DFT results

RPBE + harmonic transition-state theory on rescaled r²SCAN geometries and vibrations predicts that P migration by the interstitial mechanism in IrSi (Pnma) (at rest P takes a site of Si and pushes that atom out, in the fastest direction, along [010], under 1 bar each of PH3 and H2, as if the solution stayed dilute and no compound formed) (remark: not checked against measurements; the lowest interstitial has a host atom off its site, which may take a high barrier to reach; in the undisturbed crystal it would dissolve less, bind to vacancies more strongly and perhaps move faster; one saddle of the network is mostly a move of host atoms, with an assumed prefactor; one hop wasn't confirmed by a DFT saddle, so a barrier may be higher) has a log10 permeability in atoms/(m·s) at 100 °C of -19.7, a log10 permeability in atoms/(m·s) at 400 °C of -0.8 and a log10 permeability in atoms/(m·s) at 800 °C of 8.0. RPBE + harmonic transition-state theory on rescaled r²SCAN geometries and vibrations predicts that O_{i} migration in NiSi2 (Fm-3m) (O2 atmosphere at 1 bar, treated as a dilute solid solution with no compound precipitation) (remark: not checked against measurements; beyond the dilute limit, so only a formal value) has a log10 permeability in atoms/(m·s) at 100 °C of 15.3, a log10 permeability in atoms/(m·s) at 400 °C of 16.6 and a log10 permeability in atoms/(m·s) at 800 °C of 17.3. r²SCAN+rVV10 + harmonic transition-state theory on rescaled r²SCAN geometries and vibrations gives Cl_{i} migration in HfC (Fm-3m) (Cl_C at rest (C ejected), p(Cl2) = 1 bar, infinite dilution, compound formation suppressed) (remark: not checked against measurements; a lower path may have been missed) a log10 permeability in atoms/(m·s) at 100 °C of -111.0, a log10 permeability in atoms/(m·s) at 400 °C of -53.8 and a log10 permeability in atoms/(m·s) at 800 °C of -27.3. RPBE + harmonic transition-state theory on rescaled r²SCAN geometries and vibrations predicts that P_{i} migration in Al (Fm-3m) (p(PH3) = p(H2) = 1 bar, assuming a dilute solution and no compound formation) (remark: not checked against measurements; the barrier differs much at the rougher settings that chose the path) has a log10 permeability in atoms/(m·s) at 100 °C of -10.1, a log10 permeability in atoms/(m·s) at 400 °C of 4.5 and a log10 permeability in atoms/(m·s) at 800 °C of 11.5.